Calculated properties

DFT-r2SCAN gives Sr$_{3}$IrIn$_{3}$ [C2/m, #12] a nearest neighbours (Ir–In) of 2.71 Å, a nearest neighbours (In–In) of 3.07 Å, a nearest neighbours (Sr–Ir) of 3.20 Å and a nearest neighbours (Sr–In) of 3.39 Å.
DFT-r2SCAN gives KRu$_{2}$(P$_{2}$O$_{7}$)$_{2}$ [P$\bar{1}$, #2] a net moment of 0.14 μB per atom.